Computed values

At the DFT-r2SCAN level, a neutral Ag interstitial in Mg4Pt2Ag (R-3m) (28-atom cell) shows a largest shift of a host atom of 0.212 Å. According to DFT-PBEsol, Ti4Ir2Ru (P-1) has a formation energy of -0.8 eV per atom.